First-principles data

Calculations on the etch step (*N)2Si(OH)2 + H2O(g) → (*N)Si(OH)3 + *NH (H2O breaking the Si-N back bond; once the site has reacted with 1 H2O) on amorphous Si3N4 surface terminated with 4.3 NH2 and 4.3 NH per nm² (Si center, neighbors before reaction O (1.65 Å), O (1.66 Å), N (1.74 Å) and N (1.74 Å), scission of the 1.74 Å bond, 1.16 nm² cell) with HSE06-D3(BJ)//r2SCAN+rVV10 (remark: its edge-sharing tetrahedra may be unusually reactive; one patch of a glass that a learned potential made; one site of one small amorphous model; the surface is metastable, as it has a lower form) yield a calculated band gap of the thin slab with adsorbed products, including surface states of 4.56 eV.
With HSE06-D3(BJ)//r2SCAN+rVV10, we obtain for the etch step (*O)2SiF2 + HF(g) + H2O(g) → (*O)SiF3 + *OH + H2O(g) (HF breaking the Si-O back bond, with H2O as the proton's relay; once the site has reacted with 1 HF) on a-SiO2 surface at a coverage of 4.1 F nm⁻² (Si center, neighbors before reaction F (1.56 Å), F (1.57 Å), O (1.60 Å) and O (1.60 Å), scission of the 1.60 Å bond, 1.45 nm² cell) (remark: one edge is a state of the slab's back; one patch of a glass that a learned potential made; one site of one small amorphous model; the surface is metastable, as it has a lower form) a calculated electronic gap of the starting thin slab model, counting surface states of 7.67 eV, a slab HOMO energy vs. vacuum before the reaction step of -9.83 eV, an energy of the lowest unoccupied state of the initial slab, referenced to vacuum of -2.16 eV, a calculated E_g (thin slab with surface states, after the step, any gaseous product desorbed) of 7.71 eV, an E_HOMO − E_vac of the slab (after the step, any gaseous product desorbed) of -9.67 eV and a lowest unoccupied orbital energy ε_LUMO of the slab relative to E_vac (post-step, any volatile product removed) of -1.96 eV.
With r2SCAN+rVV10, we obtain for the etch step (*N)(*O)2Si(OH) + H2O(g) → (*O)2Si(OH)2 + *NH (H2O breaking the Si-N back bond, with a neighbouring group of the surface as the proton's relay) on a-Si2N2O slab carrying 1.7 NH2, 3.4 OH and 3.4 NH per nm² of surface (at the Si atom initially coordinated to three O at 1.62, 1.63 and 1.63 Å and one N at 1.71 Å, breaking the 1.71 Å bond, 1.18 nm² supercell) (remark: its edge-sharing tetrahedra may be unusually reactive; one patch of a glass that a learned potential made; one site of one small amorphous model; the surface is metastable, as it has a lower form) a calculated band gap of the thin slab with adsorbed products, including surface states of 4.47 eV.
Calculations on the etch step PF3(g) → F (on 2 Ga) + PF2 (on 1 Ga and 1 O), with the surface's Ga-O parted (PF3 breaking its P-F bond) on bare β-Ga2O3(010) slab (cell area 1.37 nm²) with r2SCAN+rVV10 (remark: the surface is metastable, as it has a lower form) yield a calculated electronic gap of the starting thin slab model, counting surface states of 1.87 eV and a calculated band gap of the thin slab with adsorbed products, including surface states of 1.87 eV.
With HSE06-D3(BJ)//r2SCAN+rVV10, we obtain for the reaction O-H* + Ge2H6 → O-GeH3* + GeH4 (first ligand exchange; GeH3 = germyl) on hydroxylated α-Al2O3(0001) slab carrying 15.3 bridging OH groups per square nanometre (cell area 1.37 nm²) a calculated E_gap (thin slab, incl. surface states, before reaction) of 5.66 eV, a slab HOMO energy vs. vacuum before reaction of -6.32 eV, an E_LUMO of the slab vs. vacuum (before the step) of -0.67 eV, a calculated post-reaction bandgap of the thin slab with surface states included and any volatile product desorbed of 5.61 eV, an energy of the slab's highest occupied state with respect to vacuum after reaction and desorption of any gaseous byproduct of -6.39 eV and a lowest unoccupied orbital energy of the slab on the vacuum scale after the step, once any gaseous product has left of -0.78 eV.
Calculations on the etch step (*Ge)(*GeH)2GeH + H2O(g) → (*GeH)2GeH(OH) + *GeH (H2O breaking the Ge-Ge back bond) on H-terminated Ge(110) (one H per surface Ge atom) (cell area 1.36 nm²) with HSE06-D3(BJ)//r2SCAN+rVV10 (remark: its k-points omit Γ, so the gap may be too wide; the product has a lower form) yield a calculated band gap of the thin slab with adsorbed products, including surface states of 2.48 eV.
With HSE06-D3(BJ)//r2SCAN+rVV10, we obtain for the etch step (*Ge)(*Si)SiCl2 + HCl(g) → (*Ge)SiCl3 + *SiH (HCl breaking the Si-Si back bond; once the site has reacted with 1 HCl) on (2×1)-reconstructed Si0.5Ge0.5(100) surface with each dimer atom terminated by one chlorine atom (cell area 1.22 nm²) (remark: includes the strain of a crowded layer; its k-points omit Γ, so the gap may be too wide; one random arrangement of the alloy; other bonds change too) a calculated band gap of the thin slab with adsorbed products, including surface states of 2.08 eV.
Calculations on the etch step (*Si)2(*SiCl)CCl + HCl(g) → (*Si)2CHCl + *SiCl2 (HCl breaking the C-Si dimer bond; C in place of the reacting Si atom) on chlorine-passivated Si(100)-2×1 surface with one chlorine atom on each dimer atom (cell area 1.18 nm²) with HSE06-D3(BJ)//r2SCAN+rVV10 (remark: its k-points omit Γ, so the gap may be too wide) yield a calculated electronic gap of the starting thin slab model, counting surface states of 1.91 eV, a slab HOMO energy vs. vacuum before the reaction step of -6.53 eV, an energy of the lowest unoccupied state of the initial slab, referenced to vacuum of -4.62 eV, a calculated band gap of the thin slab at the transition state, including surface states of 1.45 eV and a calculated band gap of the thin slab with adsorbed products, including surface states of 2.02 eV.
Calculations on the etch step *Zr + *OH + HF(g) + H2O(g) → *Zr-F + H2O(g) + H2O(g) (HF turning OH into H2O, with H2O as the proton's relay) on hydroxylated monoclinic ZrO2(-111), with 2.3 terminal OH, 2.3 bridging OH and 2.3 H2O per nm² (1.33 nm² cell) with HSE06-D3(BJ)//r2SCAN+rVV10 yield a calculated electronic gap of the starting thin slab model, counting surface states of 5.58 eV, a slab HOMO energy vs. vacuum before the reaction step of -7.37 eV, an energy of the lowest unoccupied state of the initial slab, referenced to vacuum of -1.79 eV, a calculated E_g (thin slab with surface states, after the step, any gaseous product desorbed) of 5.54 eV, an E_HOMO − E_vac of the slab (after the step, any gaseous product desorbed) of -7.37 eV and a lowest unoccupied orbital energy ε_LUMO of the slab relative to E_vac (post-step, any volatile product removed) of -1.83 eV.
Calculations on the etch step (*C)3Si• + CH2F2(g) → (*C)3SiF + CH2F(g) (the dangling bond taking F from CH2F2) on 4H-SiC(0001) surface with each topmost Si atom terminated by one H atom (cell area 0.98 nm²) with HSE06-D3(BJ)//r2SCAN+rVV10 (remark: on the hexagonally stacked one of this polytype's two terraces) yield a calculated electronic gap of the starting thin slab model, counting surface states of 2.21 eV, a slab HOMO energy vs. vacuum before the reaction step of -5.63 eV, an energy of the lowest unoccupied state of the initial slab, referenced to vacuum of -3.42 eV, a calculated band gap of the thin slab at the transition state, including surface states of 1.00 eV, a calculated E_g (thin slab with surface states, after the step, any gaseous product desorbed) of 3.42 eV and an E_HOMO − E_vac of the slab (after the step, any gaseous product desorbed) of -6.71 eV.
With HSE06-D3(BJ)//r2SCAN+rVV10, we obtain for the etch step *Ga + *NH2 + HBr(g) → *Ga-Br + NH3(g) (HBr turning NH2 into NH3; once the site has reacted with 1 HBr) on GaN(10-10), with one OH on each top Ga and one H on each top N (0.99 nm² cell) a calculated electronic gap of the starting thin slab model, counting surface states of 3.83 eV, a slab HOMO energy vs. vacuum before the reaction step of -7.50 eV and an energy of the lowest unoccupied state of the initial slab, referenced to vacuum of -3.68 eV.